Simulation summary

Sn on Si's site next to interstitial H in α-quartz SiO2 [P3221] (net spin 1 μB at charge 0 and 0 μB at charge -1) was studied in HISS + one-dimensional multiphonon theory with HSE06 coupling (remark: it has rearranged away from the named sites; the carrier changes its orbital on the way; from an extrapolated curve; depends on where the coupling is taken; such values missed their lab check badly, and real capture can be far faster), where its direct multiphonon electron capture cross-section at 300 K, charge state 0 equals 1.8e-22 cm².
Within PBEsol, ferroelectric orthorhombic HfO$_{2}$ (space group Pca21) with 3.12% of the anion sites occupied by N and 3.12% by H (no external stress, supercell composition Hf$_{32}$O$_{60}$N$_{2}$H$_{2}$) (remark: not checked against measurements) is found to have an isotropic aggregate bulk modulus, (K$_{V}$ + K$_{R}$)/2 of 221 GPa and a modulus of rigidity (Hill average) of 110 GPa.
Within PBEsol on HSE06 geometries, the C$_{\mathrm{O}}$–Sr$_{\mathrm{Hf}}$ pair in monoclinic hafnia [P2$_{1}$/c, #14] (charge -1, spin 1/2, on the O site with 3 Hf at a mean 2.08 Å, about C1 symmetry, nucleus: O with 3 Hf at 2.04 to 2.15 Å, 2.71 Å from the atom with the most spin) (remark: the sign means little, as η is near 1) is found to have a C$_{Q}$(¹⁷O) of 0.51 MHz.
Within transition-state theory on RPBE, an isolated Re adatom on Fe(100) (remark: the same calculation in r2SCAN+rVV10 missed its lab check on barriers; the prefactor is assumed, and may be tenfold off) is found to have an exchange rate per path with a surface atom at 25 °C of 6.6e+06 s⁻¹, an exchange rate per path with a surface atom at 100 °C of 8e+07 s⁻¹, an exchange rate per path with a surface atom at 250 °C of 1.4e+09 s⁻¹ and an exchange rate per path with a surface atom at 400 °C of 6.7e+09 s⁻¹.
Within harmonic transition-state theory on r²SCAN+rVV10//rev-vdW-DF2, CHOH* → CH* + OH* on the Si-terminated HfSi(210) surface (b < c < a) (remark: the same calculation in rev-vdW-DF2 missed its lab check on barriers) is found to have a base-10 logarithm of the forward reaction rate constant in s⁻¹ at 200 °C of 11.0, a base-10 logarithm of the forward reaction rate constant in s⁻¹ at 300 °C of 11.4, a base-10 logarithm of the forward reaction rate constant in s⁻¹ at 400 °C of 11.7 and a log10 k$_{b}$ (s⁻¹ per site, unit coverages) at 300 °C of -2.9.
Within RPBE on rescaled r²SCAN geometries, an unsupported Ø 0.99 nm nanowire with [10-10] axial orientation, made of trigonal Cu$_{2}$Al$_{3}$ [P-3m1, #164] (38 atoms per unit cell, composition Al$_{22}$Cu$_{16}$) (remark: this method missed its lab check on elements' work functions; run without spin, though it may be magnetic) is found to have a work function Φ of 4.27 eV.
Within PW6B95-D3(BJ)//ωB97X-D3(BJ), the gas-phase reaction between NbF$_{5}$ and GeH$_{2}$ yielding the insertion product Nb(GeH$_{2}$F)F$_{4}$ (remark: the same calculation in ωB97M-V missed its lab check on transition metals' reaction enthalpies; the bond is only partly broken in the product) is found to have a ΔH$_{rxn}$ at 298 K of -90.7 kJ mol⁻¹.
the gas-phase abstraction SnCl2 + CH3 → SnCl + CH3Cl was studied in PW6B95-D3(BJ)//ωB97X-D3(BJ) (remark: the same calculation in ωB97M-V missed its lab check on activation energies), where its enthalpy of the doublet transition state relative to the separated reactants at 298 K equals 56.2 kJ mol⁻¹.